First-principles data

[PBEsol] otherwise H-covered Si(110), band of the Si-P stretch of PH2 bonded to Si (mixed with the motion of the slab's own bonds; one mode per cell) at the reacting site after the step PH3(g) → PH2* + H* (at two bonded surface atoms (bare Si and bare Si)), 1.3 nm² cell (remark: the product may have lower forms): mean length of the stretching bonds = 2.270 Å
[r2SCAN+rVV10] dried a-SiO2 with strained, exposed Si and 1.4 × 10¹⁴ free OH groups per cm², band of the Si-O stretch of OH bonded to Si (mixed with the motion of the slab's own bonds; one mode per cell) at the reacting site before the step O-H* + SiMe3(NMe2) → O-SiMe3* + HNMe2, A_cell = 1.5 nm² (remark: one small patch, and a learned potential made the glass): mean length of the stretching bonds = 1.622 Å, Cartesian force constant between the bond's two atoms (along the bond) = 28.1 eV/Å², share of the named motion in the band = 63 %
[rev-vdW-DF2] β-phase Si3N4 (0001) surface with areal densities of 6.0 NH2/nm² and 6.0 NH/nm², band of the antisymmetric N-H stretch of weakly hydrogen-bonded NH2 bonded to Si (3 modes per cell) at the reacting site before the step N-H* + HfCp(NMe2)3 → N-Hf(C5H5)(NMe2)2* + HNMe2, A_cell = 1.5 nm²: mean length of the stretching bonds = 1.021 Å